Calculated properties

gaseous AsPh3
functional: PBE0-D3(BJ)
dipole moment: 1.23 D
HOMO energy: -6.45 eV
theoretical HOMO-LUMO gap: 5.80 eV
zero-point energy: 717.8 kJ/mol
standard entropy at 298 K: 531 J/(mol K)
harmonic wavenumber of the strongest infrared band: 720 cm-1

gas-phase reaction SiMe3(NEt2) + HF → SiMe3F + HNEt2
functional: PBE0-D3(BJ)
remark: not checked against measurements
reaction enthalpy at 298 K: -94.6 kJ/mol
reaction entropy at 298 K and 1 bar: 27 J/(mol K)

Ca_i in amorphous Ta2O5, q = +2 e, averaged over the simulation cells
functional: r2SCAN+rVV10 on r2SCAN geometries
remark: not checked against measurements; a learned potential made the glass
barrier to migrate 10 Å from its lowest site: 2.60 eV

clean C54 TiSi2(001) surface, C atom (bonded to H and 2 C, and to Ti of the surface) of intact adsorbed HfCp(NMe2)3, coverage 0.64 × 10¹⁴ cm⁻²
functional: r2SCAN+rVV10
remark: the thin slab distorts; the surface is metastable, as it has a lower form; partly dissociated, with a bond stretched by over 18%
bond length C-H: 1.09 Å
shortest bond length C-C: 1.41 Å
longest bond length C-C: 1.42 Å
bond length C-Ti (to the surface): 2.43 Å
height above the adsorbate-free surface's top heavy atom: 2.5 Å

amorphous SiO2 with 4.1 OH per 100 Å² of surface, tetrakis(dimethylamido)hafnium adsorbed on a full inhibitor layer of butanoic acid (bound by nPrCOOH + OH* → C4H7O2* + H2O; 3.4 per nm²), A = 1.45 nm², P = 10 Pa
functional: transition-state theory on r2SCAN+rVV10
remark: not checked against measurements; one patch of a glass that a learned potential made; the slab has a lower form; with estimated vibrations
log10 of the equilibrium fractional coverage by the intact molecule, ignoring reactions (250 °C): -8.0

Ta-substituted (112)[1-10] STGB (Mo site) of C11b MoSi2, GB solute coverage = 1.22 atoms nm⁻²
functional: r2SCAN
shortest Ta-Si distance: 2.60 Å
Bader charge of the Ta solute: 1.02 e
expansion normal to the boundary, relative to the clean one: 0.02 Å

reaction 2 AlH3(N(CH3)3)(g) + MoO2F2(g) → Mo(s) + 2 AlF(g) + 4/3 N(CH3)3(g) + 2 CO(g) + 6 H2(g) + 1/3 N2(g)
functional: optB88-vdW//rev-vdW-DF2
remark: this method missed its lab check, putting depositions too far uphill
electronic reaction energy: 4.96 eV
reaction free energy with each gas at 1 bar (200 °C): -1.43 eV
reaction free energy with each gas at 1 bar (300 °C): -2.58 eV
reaction free energy with each gas at 1 bar (400 °C): -3.73 eV

free pair of neutral phosphorus and tin atoms, collision: head-on, energy: CM frame, electronic state: lowest found
functional: scalar-relativistic Hartree-Fock
remark: not checked against measurements
distance of closest approach (at 1 eV): 1.982 Å
distance of closest approach (at 3 eV): 1.832 Å
distance of closest approach (at 10 eV): 1.608 Å
distance of closest approach (at 30 eV): 1.352 Å
distance of closest approach (at 100 eV): 1.045 Å
distance of closest approach (at 300 eV): 0.803 Å